Computed values

formula & symmetry & functional & net magnetization [μB per atom] \\
\hline
Ga1 Sc1 & Pm$\bar{3}$m & r²SCAN & 0.00 \\
Mn3 O10 V7 & P2/m & r²SCAN+rVV10 & 0.00 \\
Cs2RbAuF6 & I4/mmm & r²SCAN+rVV10 & 0.00 \\
Hf2GeO6 & P21/c & PBE & 0.00 \\
F6 P1 Rb1 & Pnnm & PBE & 0.00 \\
K$_2$COS$_2$·2H$_2$O & P1 & r²SCAN & 0.00 \\
Al1 La2 Lu1 O6 & C2/m & HSE06 & 0.00 \\
Ag1 P3 Si2 & Cc & r²SCAN & 0.00 \\
Fe1 O3 Rh1 & R3c & r²SCAN & 0.00 \\
POF3 & R3m & PBE & 0.00 \\
TlS & C2 & r²SCAN & 0.00 \\
HgCdSe2 & P-4m2 & r²SCAN+rVV10 & 0.00 \\
B2 Nb2 Re1 & P4/mbm & r²SCAN & 0.00 \\
Ta1 Tc1 Ti1 & I4mm & r²SCAN+rVV10 & 0.00 \\
Br6 In1 Na2 Sc1 & P$\bar{3}$ & r²SCAN+rVV10 & 0.00 \\
B2 Mg3 N4 & P4$_2$/mcm & r²SCAN & 0.00 \\